Calculated properties

According to r²SCAN+rVV10, the reaction [C4H9S]* + MoO2Cl2 → Cl* + [C4H9S]MoO2Cl at a full inhibitor layer of butanethiol (bound by BuSH → C4H9S* + ½ H2; 6.5 per nm²), less one molecule per cell, on bare NiAl(110) (0.92 nm² cell) (remark: not checked against measurements; from a constrained structure, not a true saddle; the products lie above the transition state; the reference layer relaxed to a lower form; the top may be a constrained point on the way into the layer) has an apparent activation energy relative to the separated reactants of -0.76 eV. At the optB88-vdW//r²SCAN+rVV10 level, a full inhibitor layer of (dimethylamino)dimethyl(3,3,3-trifluoropropyl)silane (bound by SiMe2(C2H4CF3)(NMe2) → SiC7H15NF3* + ½ H2) on TiN (100), bare (1.78 nm² cell, 1.7 molecules per nm²) (remark: r2SCAN+rVV10 missed its lab check on layers' densities and losses; this layer may not form) shows a mean reaction energy per molecule of -1.10 eV. At the r²SCAN+rVV10 level, the reaction Mo(C6H6)* + H2 → Mo(H2)* + C6H6 (with further changes of bonds, with the co-reactant's H-H bond parted) on Si(100)-(2×1), with one H on each dimer atom, carrying the product of Mo(C6H6)2 → Mo(C6H6)* + C6H6 (1.18 nm² cell) (remark: not checked against measurements; other bonds change too; the precursor's own reaction is doubtful; the reference surface isn't in its lowest form; the reference surface relaxed to a lower form) shows a ΔE, separated reactants → separated products of 1.61 eV. According to transition-state theory on r²SCAN+rVV10, bis(ethylcyclopentadienyl)ruthenium adsorbed on a full inhibitor layer of butanethiol (bound by BuSH → C4H9S* + ½ H2; 5.9 per nm²) on bare Cu(100) (1.01 nm² cell) (remark: not checked against measurements; crowded by its periodic images; with estimated vibrations) has an Arrhenius E_a for molecular desorption at 250 °C of 0.59 eV, a log10 of the pre-exponential factor for molecular desorption in s⁻¹ at 250 °C of 18.2, a log10 of the rate coefficient for molecular desorption in s⁻¹ at 150 °C of 11.2 and a log10 of the rate coefficient for molecular desorption in s⁻¹ at 250 °C of 12.6. According to transition-state theory on r²SCAN+rVV10, the reaction [C5H7O2]* + Ru(cymene)(chd) → [C5H7O2]Ru(cymene)* + chd (Ru(cymene)(chd) = (1,3-cyclohexadiene)(p-cymene)ruthenium) at a full inhibitor layer of acetylacetone (enol) (bound by Hacac + NH2* → C5H7O2* + NH3; 3.4 per nm²), less one molecule per cell, on amorphous Si3N4 with 4.3×10¹⁴ cm⁻² NH2 and 4.3×10¹⁴ cm⁻² NH (1.16 nm² cell, gas at 10 Pa) (remark: not checked against measurements; from a constrained structure, not a true saddle; its edge-sharing tetrahedra may be unusually reactive; one patch of a glass that a learned potential made; the products lie above the transition state; the slab has a lower form; with estimated vibrations) has a decadic logarithm of the reaction probability per incident molecule at 250 °C of -23.2. According to rev-vdW-DF2//r²SCAN+rVV10, the reaction Mo(CO)6 → Mo(CO)5* + CO* on bare WC(0001), W termination (0.88 nm² cell) (remark: r2SCAN+rVV10 missed its lab check on barriers; a lower path may exist) has a surface reaction barrier starting from the adsorbed state of 4.43 eV and an apparent activation energy relative to the separated reactants of -0.22 eV. According to r²SCAN+rVV10, an inhibitor layer of butanethiol (bound by BuSH → C4H9S* + ½ H2) on bare Ir(111) (1.59 nm² cell, 0.6 molecules per nm²) has a Φ of 4.74 eV. According to transition-state theory on optB88-vdW//r²SCAN+rVV10, trichloro(cyclopentadienyl)hafnium adsorbed on a full inhibitor layer of acetic acid (bound by AcOH + OH* → C2H3O2* + H2O; 6.7 per nm²) on amorphous HfO2 with 6.7 OH per nm² (1.19 nm² cell) (remark: not checked against measurements; one patch of a glass that a learned potential made; with estimated vibrations) has an Arrhenius E_a for molecular desorption at 250 °C of 1.11 eV, a log10 of the rate coefficient for molecular desorption in s⁻¹ at 150 °C of 6.5, a log10 of the rate coefficient for molecular desorption in s⁻¹ at 250 °C of 9.1 and a log10 of the rate coefficient for molecular desorption in s⁻¹ at 350 °C of 10.8. At the transition-state theory on ωB97M-V//r²SCAN+rVV10 level, H2 adsorbed on amorphous TiO2 with 4.1 OH per nm², carrying the product of O-H* + Mo(cht)(CO)3 → O-Mo(CO)3(cht·H)* (1.46 nm² cell, gas at 10 Pa) (remark: not checked against measurements; one patch of a glass that a learned potential made) shows a log10(θ) at adsorption-desorption equilibrium for the intact molecule, 250 °C, reactions ignored of -8.5. According to transition-state theory on r²SCAN+rVV10, the reaction Ru(cymene)(chd·H)* + H2 → Ru(chd·H)(H2)* + cymene (with the co-reactant's H-H bond parted) on hydroxylated monoclinic ZrO2(-111), with 4.5 bridging OH per nm², carrying the product of O-H* + Ru(cymene)(chd) → O-Ru(cymene)(chd·H)* (1.33 nm² cell, gas at 10 Pa) (remark: not checked against measurements; a higher saddle may lie on the way; a lower path may exist; the adsorbed product is no minimum; the saddle covers only part of the step) has a log₁₀ of the net reaction rate per surface site (s⁻¹) at 150 °C, side reactions ignored of -12.7, a log₁₀ of the net reaction rate per surface site (s⁻¹) at 250 °C, side reactions ignored of -8.6, a log₁₀ of the net reaction rate per surface site (s⁻¹) at 350 °C, side reactions ignored of -5.8 and a log₁₀ of the net reaction rate per surface site (s⁻¹) at 450 °C, side reactions ignored of -3.9. At the transition-state theory on rev-vdW-DF2//r²SCAN+rVV10 (no better than guessing on published processes) level, the initial uptake of Mo(CO)6 with no inhibitor on uncovered TiC(100) compared with amorphous SiO2 having an OH density of 4.1 nm⁻² (precursor at 10 Pa) (remark: this method missed its lab check on sticking probabilities; first steps on ideal surfaces, not a film's selectivity; one patch of a glass that a learned potential made; the limits are for a further step that takes 1 s or no time; the slab has a lower form; this approach missed its lab check on selectivity; uptake on TiC(100) may be too low) shows a lower limit of log10 of the uptake rate on TiC(100) over that on SiO2 at 150 °C of 5.8, a lower limit of log10 of the uptake rate on TiC(100) over that on SiO2 at 250 °C of 1.6, a lower limit of log10 of the uptake rate on TiC(100) over that on SiO2 at 350 °C of -1.3, an upper bound on log10(r_TiC(100)/r_SiO2) at 150 °C of 10.1, an upper bound on log10(r_TiC(100)/r_SiO2) at 250 °C of 7.8 and an upper bound on log10(r_TiC(100)/r_SiO2) at 350 °C of 6.3. According to transition-state theory on rev-vdW-DF2//r²SCAN+rVV10, the reaction Si-H* + HfCp(NMe2)3 → Si-NMe2* + HfH(C5H5)(NMe2)2 (HfCp(NMe2)3 = (cyclopentadienyl)tris(dimethylamido)hafnium) on Si0.5Ge0.5(100)-2×1 surface with one hydrogen atom bonded to each end of every dimer (1.22 nm² cell, gas at 10 Pa) (remark: this method missed its lab check on sticking probabilities; one random arrangement of the alloy; with estimated vibrations) has a log10 of the first-order rate constant for reaction of the adsorbed species, in s⁻¹, at 250 °C of 3.4.